First-principles data

compound & system & theory & remark & ∫(ρ↑ − ρ↓) dV over the atom's Voronoi cell [electrons] & s-projected spin magnetization within the atom's PAW sphere [electrons] & p-orbital spin population in the atom's PAW sphere [electrons] & atomic d spin population ρd (PAW sphere) [electrons] \\
\hline
Si & point defect Mn_Si, charge -1, spin 2, about Cs symmetry, nucleus: Si with 4 Si at 2.33 to 2.36 Å, 3.87 Å from the atom with the most spin, mean of 2 alike & hybrid DFT (HSE06) & may be spin-contaminated & 0.011 & 0.002 & 0.002 & 0.001 \\